Simulation summary

r2SCAN+rVV10 predicts that a free-standing (011) slab of polar orthorhombic (Pca21) ZrO2 with 8 cation layers (polar c axis, -3% in-plane biaxial strain, unpassivated) (remark: not checked against measurements; it may have no barrier to the lower form; only metastable) has an interlayer separation Δz between cation planes 7 and 8 (plane 1 at the positive polar surface) of 1.600 Å.